DFT results

formula; space group; case; theory; remark; result
α-cristobalite SiO2(101) with 4.9 NH2 per nm²; -; "band of the scissor of NH2 bonded to Hf and Si (mixed with the scissor of NH2 bonded to Si; 2 modes per cell) at the reacting site after the step N-H* + HfCl4 → N-HfCl3* + HCl, 1.6 nm² cell"; DFT-PBEsol; "not checked against measurements; one of several forms of this termination; the product may have lower forms; rough, from few k-points"; in-plane IR intensity per cell (x + y) 18 km/mol
orthorhombic Ni₅Al₃; #65; with b the longer of the a and b axes; hybrid DFT (HSE06); "not checked against measurements; this method has a lower state, which isn't used"; "resistivity–mean free path product for transport along a, constant-λ approximation 10.1 ×10⁻¹⁶ Ω m²; product of bulk resistivity and electron mean free path for current along b, with constant mean free path 18.2 ×10⁻¹⁶ Ω m²; product of bulk resistivity and electron mean free path for current along c, with constant mean free path 12.4 ×10⁻¹⁶ Ω m²; orientation-averaged ρ₀λ figure of merit in the constant-mean-free-path approximation 12.8 ×10⁻¹⁶ Ω m²"
Al(CH₃)I₂_ads on copper (111); -; -; detailed balance with unit sticking on RPBE//rev-vdW-DF2; the same calculation in rev-vdW-DF2 missed its lab check on binding energies; "log10 k_des(200 °C) in s⁻¹ 8.7; log10 k_des(300 °C) in s⁻¹ 10.1; log10 k_des(400 °C) in s⁻¹ 11.0"
an O vacancy near the interface of amorphous HfO2 on amorphous InGaZn4O7; -; 0.8 Å into the amorphous HfO2 from interface 2, at a site bonded to 3 Hf; TASK; "one site in one model; shallow levels aren't counted; the defect moves or rebonds away from this site; a lower structure may be missing"; only stable charge state within the gap of amorphous InGaZn₄O₇ 2 e
amorphous InGaZnO4; -; "In atom (bonded to 5 O; 3.28 Å from the defect) at interstitial H (charge -1; as H on metal; nearest metals Zn at 1.6 Å, In at 1.9 Å, Zn at 2.6 Å, Ga at 3.0 Å and In at 3.3 Å)"; LAK on r2SCAN geometries; "such values missed their lab check, which had only other elements; a learned potential made the glass; usually not the lowest form at this charge"; C_Q (e²qQ/h) of ¹¹⁵In 271 MHz
a free-standing (0001) film of 4 cation layers cut from wurtzite (P63mc) ZnO; -; 2×2 cell, with 2 × (F⁻ added on the positive face and H⁺ added on the negative face) per 36 Å² cell; r2SCAN+rVV10; not checked against measurements; "polar displacement at the film centre normalised to bulk, projected on the bulk polarisation direction 102 %; in-plane polar displacement of cations relative to anions at the film centre (magnitude) 0.008 Å; mid-slab polar offset of cations from anions in the direction of the positive surface 0.639 Å"
gaseous SiH(NMe2); -; name: (dimethylamido)hydridosilicon; binary-encounter-Bethe (BEB) theory on Hartree-Fock orbitals with an ωB97M-V threshold; not checked against measurements; "electron collisional ionisation rate coefficient in a Maxwellian plasma with kT_e = 2 eV 6.1e-16 m³/s; electron collisional ionisation rate coefficient in a Maxwellian plasma with kT_e = 3 eV 3.8e-15 m³/s; electron collisional ionisation rate coefficient in a Maxwellian plasma with kT_e = 5 eV 2e-14 m³/s; electron collisional ionisation rate coefficient in a Maxwellian plasma with kT_e = 10 eV 9e-14 m³/s"
NiAl(110) (clean surface); -; "O atom (bonded to Mo, and to Al of the surface; one of 2 alike) of intact adsorbed MoO2Cl2, 1.08 nm⁻² coverage"; RPBE ΔSCF on r2SCAN+rVV10 geometries; its lab check passed, but had no case like this; O 1s binding energy (referenced to the Fermi level, calibrated to one measured line) 529.97 eV
Ir(111), with a quarter layer of O in fcc hollows (2×2); -; "surface Ir atom (bonded to 9 Ir, and to N of the adsorbate; 1.0 Å below the adsorbate-free surface's top heavy atom; one of 2 alike) beside intact adsorbed Hf(NMe2)4, coverage 0.98 per nm²"; RPBE ΔSCF on r2SCAN+rVV10 geometries; its lab check passed, but had no case like this; "Ir 4f7/2 binding energy (referenced to the Fermi level, calibrated to one measured line) 60.46 eV; Ir 4f7/2 relative binding energy (substrate line set to zero) -0.35 eV"
Mo(110) surface, no adsorbates or surface termination groups; -; "reaction NMe2* → NMe* + CH3* (ligand's decomposition on a metal; following HNMe2 → NMe2* + H), A = 1.12 nm² per surface cell"; r2SCAN+rVV10; -; "d(N–C) at the TS (bond cleaved) 1.96 Å; lower bound on the magnitude of the imaginary frequency at the transition state 625 cm⁻¹"
Ge-Ge bond oxidation by aqueous peracetic acid (Ge cluster model Ge(GeH₃)₂F-GeH₃); -; concerted oxidation with 3 additional explicit waters, etchant concentration 1 mol L⁻¹; ωB97M-V/SMD//B3LYP-D4; this method missed its lab check; "complexation free energy at 25 °C (reactant complex minus separated reactants) 17.8 kJ/mol; free energy of the product complex with respect to the isolated reactants at 25 °C -358.3 kJ/mol"
amorphous Si₃N₄ surface with 4.3 NH₂ nm⁻² and 4.3 NH nm⁻²; -; "bis(ethylcyclopentadienyl)ruthenium adsorbed on a full inhibitor layer of pivalic acid (bound by tBuCOOH + NH2* → C5H9O2* + NH3; 3.4 per nm²), 1.16 nm² periodic slab, gas held at 10 Pa"; transition-state theory on HSE06-D3(BJ)//r2SCAN+rVV10; "not checked against measurements; one patch of a glass that a learned potential made; the slab has a lower form; with estimated vibrations"; log10 of the equilibrium fractional coverage of the molecular (non-dissociated) precursor state at 250 °C, ignoring its reactions -9.1
single gas-phase pair of neutral He and Co atoms; -; lowest potential curve found, separated-atom asymptote set to zero; scalar-relativistic PBE0; not checked against measurements; "interaction potential at an internuclear distance of 2 Å 0.457 eV; interaction potential at an internuclear distance of 2.2 Å 0.378 eV; interaction potential at an internuclear distance of 2.4 Å 0.249 eV; interaction potential at an internuclear distance of 2.6 Å 0.153 eV; interaction potential at an internuclear distance of 2.8 Å 0.090 eV"
orthorhombic HfO₂; #29; Pd interstitial (Pdᵢ), most stable configuration on the diffusion path; DFT-PBEsol; "a rival form or path lies close; not checked against measurements"; "relaxation volume in charge state +2 with the Fermi level at the valence band maximum 16.5 Å3; relaxation volume of the defect with charge +2, electron chemical potential at the CBM 20.2 Å3"
amorphous Al2SiO5; -; reaction Si-O + NH3 → Si-NH2 + H-O of one molecule with one Si-O bond, at one 1.57 Å bond picked as typical, with the attacked Si bonded to 4 O, and the leaving O to 1 Si and 1 Al at an angle of 162° to the bond; PBE0-D3(BJ) on r2SCAN+rVV10 geometries; "barely checked against measurements; a learned potential made the glass; other bonds change too; probably about 0.2 eV too low, to judge by coupled cluster on molecules; the search is unsure in glasses with a metal; the attacked bond doesn't fully break"; energy of the transition state with respect to the separated reactants (free molecule and glass) 1.99 eV
Ta at the (112̄1)[11̄00] symmetric tilt boundary in hexagonal close-packed Ru; -; Ru-site substitution, solute areal density 1.19 nm⁻²; r2SCAN + Landauer transport; "this method missed its lab check on pure metals' clean boundaries; may not be converged"; "additional specific resistance due to the solute 0.061 fΩ m²; RA product 0.457 fΩ m²; 1 − T̄ (T̄ = mean electron transmission probability) 41.7 %; G/A (Landauer) 0.9127 ×10¹⁵ S/m²"
B substituting for Si at the coincidence interface of C54 TiSi2(001) with Si-terminated 3C-SiC(111); -; a single solute atom per 0.59 nm², 3:7 in-plane cell ratio, misoriented by 10.7°, SiC strained 1.6%/1%, shortest axis taken as a and longest as c; DFT (r2SCAN); "not checked against measurements; an idealized interface, with no sites tried inside the SiC"; E_seg,min (from a substitutional site in bulk TiSi₂, negative if bound) -1.20 eV
cubic Ag; #225; vacancy (V_Ag); PBEsol + defect scattering theory; -; residual resistivity increase per at.% of defects, dilute limit 1.61 μΩ cm per at.%
Si substituting for Ru in amorphous Ru₃₇Ta₃₇N₂₆; -; sample mean, one value per site; RPBE on r2SCAN geometries; "not checked against measurements; a learned potential made the glass; only 2 sites gave a value"; substitution energy relative to bulk Si and bulk Ru -0.38 eV
slab model of the orthorhombic Pca21 Hf₀.₅Zr₀.₅O₂ (011) surface (free-standing, 4 cation layers); -; polar axis c, Hf and Zr in alternate planes, 1×2 cell, with 1 × (O²⁻ added on the positive face and O²⁻ taken off on the negative face) per 75 Å² cell, faces named by its polarization as cut; PBEsol on r2SCAN+rVV10 geometries; "not checked against measurements; the film left that phase as it relaxed, and what it became depends on the search"; "surface excess energy per unit area relative to the parent crystal, averaged over both sides 1.370 J/m²; relative energy with the bulk monoclinic (P21/c) phase set to zero 856.3 meV per cation; energy of the modified slab minus that of the bare slab, per pair of charges added to the faces -2.807 eV; vacuum level offset ΔE_vac (positive polar face minus negative polar face) 0.68 eV"
orthorhombic Sr₂Pd; #62; r2SCAN-relaxed structure, b < a < c; LAK + Boltzmann transport with a constant mean free path; the same calculation in r2SCAN missed its lab check; "apparent carrier concentration from the magnitude of the mean Hall coefficient at 295 K 0.735 ×10²² cm⁻³; ratio of Hall mobility to mean free path (in nm) at 295 K 2.04 cm²/(V s)"
the reaction SiCl2I* → SiCl2* + I* on Si-terminated C54-TiSi2(111); -; -; rev-vdW-DF2; -; "r(Si···I) of the scissile bond in the transition structure 3.23 Å; ν_imag of the transition state (magnitude, slab frozen) 32 cm⁻¹; Q_ads^TS (Bader, net) -0.58 e; change in forward activation energy on including zero-point energy -0.01 eV"
zinc-blende ZnSe; #216; Si dopant on a Zn site (Si_Zn); hybrid DFT (HSE06); the host's gap may be too narrow; "(0/2+) charge transition level above the VBM 1.82 eV; (0/2+) charge transition level below the CBM 0.61 eV"
diamond cubic Si; -; pair made of a H interstitial and substitutional C (Hᵢ–C_Si), spin magnetic moments of 0 and 1 μB in charge states +1 and 0, respectively; HISS; -; "mass-weighted atomic displacement between the relaxed +1 and 0 charge states 1.03 amu^½ Å; largest shift in atomic position between the relaxed +1 and 0 charge states 0.11 Å"
Cl on O's site in amorphous In-Ga-Zn oxide (In:Ga:Zn = 1:4:1); -; at an O site originally bonded to Ga at 1.82 Å, Zn at 1.96 Å, In at 2.08 Å, Fermi level at the conduction band minimum, against ½Cl2 and ½O2; hybrid DFT (HSE06); "a learned potential made the glass; not checked against measurements; one site in one model"; formation energy of the defect in the +1 charge state 2.20 eV
elementary step AlCl₂* + * → AlCl* + Cl* on Al₃Ti(110) with Al termination; -; -; rev-vdW-DF2; -; "r(Al···Cl) of the scissile bond in the transition structure 3.19 Å; ν_imag of the transition state (magnitude, slab frozen) 72 cm⁻¹; Q_ads^TS (Bader, net) -1.00 e; change in forward activation energy on including zero-point energy -0.01 eV"
amorphous 1:2:1 indium-gallium-zinc oxide; -; "O atom (bonded to 2 In and 1 Ga; 3.67 Å from the defect) at an O vacancy (charge +2; the missing O was bonded to 1 In and 2 Ga; nearest metals Ga at 2.1 Å, In at 2.4 Å, Ga at 2.5 Å, Ga at 3.2 Å and Ga at 3.4 Å)"; HSE06 on r2SCAN geometries; "such values missed their lab check; a learned potential made the glass"; C_Q(¹⁷O) 3.94 MHz
amorphous 2:1:1 indium-gallium-zinc oxide; -; Zn atom (bonded to 4 O at 1.94 to 2.05 Å), defect-free, melt-quenched sample 4; DFT (r2SCAN); "such values missed their lab check; a learned potential made the glass"; "C_Q(⁶⁷Zn) 24.5 MHz; EFG asymmetry parameter η 0.65"
an isolated pair of neutral Co and Rb atoms; -; lowest electronic state found, positive if the Rb end is positive; scalar-relativistic r2SCAN; -; "permanent dipole moment (PDM) at R = 1.2 Å -0.78 D; permanent dipole moment (PDM) at R = 1.3 Å -0.44 D; permanent dipole moment (PDM) at R = 1.4 Å 0.05 D; permanent dipole moment (PDM) at R = 1.5 Å 0.64 D; permanent dipole moment (PDM) at R = 1.6 Å 1.31 D; permanent dipole moment (PDM) at R = 1.8 Å 5.52 D"
polar orthorhombic (Pca21) ZrO2 with Gd on 6.25% of the cation sites and compensating vacancies on 1.56% of the O sites; -; clamped to the polar phase's (111) plane at +2% biaxial strain, in its own lowest orientation, one quasi-random Zr30Gd2O63 cell; r2SCAN+rVV10; -; "mean Bader charge on Gd atoms 2.22 e; mean Bader charge on Zr atoms 2.69 e; mean Bader charge on O atoms -1.35 e"
an O vacancy near the interface of SiO2 on the polar faces of GaN; -; 0.7 Å into the amorphous SiO2 from interface 1, the Ga face, (0001), of GaN against SiO2, at a site bonded to 2 Ga + 1 Si; DFT (r2SCAN); "one site in one model; the same calculation in HSE06 missed its lab check"; "disproportionation energy U_eff for 2 D^q → D^(q+1) + D^(q−1), q = +1 -0.39 eV; disproportionation energy U_eff for 2 D^q → D^(q+1) + D^(q−1), q = 0 1.68 eV"
one Au atom on free-standing pristine graphene, at 4% biaxial tension; -; -; rev-vdW-DF2 on r2SCAN+rVV10 geometries; not checked against measurements; trans-sheet penetration energy barrier measured from the as-landed position 9.08 eV